Fe3AuN [No. 221] by OFR2 -> calculated bandgap energy 0.00 eV
Gd3Cu3Sb4 [No. 220], neutral antimony-on-copper antisite defect, 40 atoms per supercell by HSE06 (remark: doubtful) -> calculated largest energy gap near the Fermi level 0.520 eV
fct CoPt, silver replacing cobalt, 1/16 substitution by PBEsol -> density of states within about 0.4 eV of the Fermi energy 1.132 states/eV per atom, degree of spin polarisation around E_F -55.83 %, total spin magnetic moment of the cell 34.1 Bohr magnetons, maximum local spin moment 1.922 Bohr magnetons
Mo2S3Se [No. 26], free-standing 2D crystal, 4-layer slab by LDA -> calculated smallest direct gap 0.645 eV
SrPdIn [No. 62], (001)-oriented surface, t_film = 16.9 Å by vdW-DF3-opt2 -> density of states within about 0.2 eV of the Fermi energy 0.604 states/eV per atom
ramsdellite titanium dioxide by B3LYP -> calculated largest energy gap near the Fermi level 4.400 eV, calculated E_LUMO − E_HOMO 4.400 eV; vs measured: TiO2 (anatase, I41/amd): band gap 3.2 eV (bulk value)
MnSbS2Cl [No. 62], (010)-oriented surface, t_film = 5.7 Å by PBEsol (remark: not the ground state) -> IP 4.56 eV
Ni7GaP2 [No. 139], (100)-oriented surface, t_film = 3.6 Å by HSE06 -> calculated bandgap energy 0.00 eV
strontium aluminum niobate (Sr2AlNbO6) [No. 225], chromium replacing niobium, 1/4 substitution by r2SCAN -> lattice constant a 7.737 Å, average nearest-neighbor distance at the 6-coordinate dopant site 1.890 Å, change in cell volume per atom -1.914 %
Mn2SnS6 [No. 12], neutral sulfur monovacancy (next to 3 Mn), 27 atoms per supercell, pure elements as reference by rVV10 -> defect formation energy 1.56 eV
NbV3Mo2Si2 [No. 25] by PBEsol+DMFT -> highest long-lived on-site d-electron moment in the paramagnetic (PM) phase 0.190 Bohr magnetons, largest equal-time local magnetic moment of any d shell 1.865 Bohr magnetons, quasiparticle mass enhancement 1/Z 1.209
Ta6WMo [No. 139] by HSE06 -> calculated bandgap energy 0.00 eV